{"formula": "unsupported 6-cation-layer ZrO2 (001) slab cleaved from the monoclinic P21/c phase", "case": "p(2×1), clean surfaces, 1 Ti on Zr sites per 54 Å², dopants one cation layer below the surface", "xc": "LDA on r2SCAN+rVV10 geometries", "remark": "not checked against measurements", "energy to dissolve rutile TiO2 in the host and precipitate monoclinic ZrO2 [eV per Ti]": 0.171, "doping-induced change in the vacuum level difference (dopant-side surface minus opposite surface) [eV]": 0.02}